Calculated properties

Within PET-MAD (a learned potential, unrelaxed), Sb for Si in plane 1 (site 1, with 4 Si as neighbours) at a contact of amorphous Ti0.50Si0.50 on Si, sample 20 is found to have a segregation energy from the bulk of -0.276 eV.
Within r2SCAN (VASP, relaxed, force limit: 0.01), P substituting for Ge in plane 4 (site 4, 1 Ge and 3 Si neighbors) at the a-Ti0.33(Si,Ge)0.67/Si0.5Ge0.5 interface, sample 2 is found to have a segregation energy from the bulk of -0.47 eV, a shift of the electron barrier of -0.936 eV and a volume added by the dopant of -1.67 Å³.
the amorphous Ti0.50(Si,Ge)0.50 contact to Si0.5Ge0.5 with Si replaced by As at film site 1 (sample 12, neighbouring atoms 1 Ti, 1 Ge and 3 Si) was studied in PET-MAD (a learned potential, unrelaxed), where its segregation energy from the bulk equals -0.309 eV.
Sb for Ge in the film (site 4, with 1 Ti, 3 Ge and 1 Si as neighbours) at a contact of amorphous Ti0.50(Si,Ge)0.50 on Si0.5Ge0.5, wide sample 8 was studied in r2SCAN (VASP, relaxed, spin orbit: False), where its segregation energy from the bulk equals -1.43 eV, its shift of the electron barrier equals -0.0462 eV and its volume added by the dopant equals 8.77 Å³.
Within HSE06 with spin–orbit coupling, a-Ti0.62(Si,Ge)0.38/Si0.5Ge0.5 contact sample 4 with B incorporated on Ge site 4 (layer 1, neighbouring atoms: 5 Ti, 1 Ge, 1 Si) is found to have a segregation energy from the bulk of -0.587 eV and a shift of the electron barrier of 0.0641 eV.
Within HSE06 with spin–orbit coupling, Se for Si in the film (site 5, with 6 Ti and 2 Si as neighbours) at a contact of amorphous Ti0.50Si0.50 on Si, wide sample 4 is found to have a segregation energy from the bulk of -2.05 eV and a shift of the electron barrier of 0.0464 eV.
Within r2SCAN (VASP, relaxed), silicon contacted by amorphous Ti0.33Si0.67 (sample 3) with In in place of Si at site 4 of plane 2 (4 neighboring Si atoms) is found to have a segregation energy from the bulk of -1.04 eV, a shift of the electron barrier of 0.313 eV and a volume added by the dopant of 3.94 Å³.
Within r2SCAN (VASP, relaxed), As for Si in plane 2 (site 1, with 4 Si as neighbours) at a contact of amorphous Ti0.33Si0.67 on Si, sample 2 is found to have a segregation energy from the bulk of -0.869 eV, a shift of the electron barrier of -0.255 eV and a volume added by the dopant of 0.565 Å³.
substitutional S on Ge site 3 (1 Ti, 3 Ge and 1 Si neighbors) in plane 2 of the amorphous Ti0.50(Si,Ge)0.50/Si0.5Ge0.5 contact (wide sample 5) was studied in PET-MAD (a learned potential, unrelaxed), where its segregation energy from the bulk equals -0.808 eV.
a substitutional selenium impurity at the a-Ti0.50(Si,Ge)0.50-on-Si0.5Ge0.5 contact (sample 14, atomic plane 4, Si site 1, first shell of 2 Ge and 2 Si) was studied in r2SCAN (VASP, unrelaxed), where its segregation energy from the bulk equals -0.352 eV and its shift of the electron barrier equals -0.597 eV.
Ga for Si in plane 3 (site 1, with 4 Si as neighbours) at a contact of amorphous Ti0.50Si0.50 on Si, sample 1 was studied in r2SCAN (VASP, relaxed), where its segregation energy from the bulk equals -1.17 eV, its shift of the electron barrier equals 0.241 eV and its volume added by the dopant equals -0.186 Å³.
Within r2SCAN (VASP, relaxed, spin orbit: False), Sn substituting for Si on the film side of the interface between Si and amorphous Ti0.62Si0.38 (sample 3, site 9, coordinated by 7 Ti and 2 Si) is found to have a segregation energy from the bulk of 0.725 eV, a shift of the electron barrier of 0.337 eV and a volume added by the dopant of 16.6 Å³.